Computed values

At the HSE06 level, Mg$_2$Cd$_4$S$_5$Se (Pmm2) shows a density of 5.124 g/cm³, an average nearest-neighbor distance of 2.665 angstrom, a lattice parameter a of 3.829 angstrom, a length of lattice vector b of 5.418 angstrom, a unit cell dimension c of 11.52 angstrom and an average distance from the Cd site to its 6 nearest neighbors of 2.730 angstrom.
According to mBEEF, CsRb$_2$AsF$_6$ (R3) has a CBM effective mass of 1.61 m₀.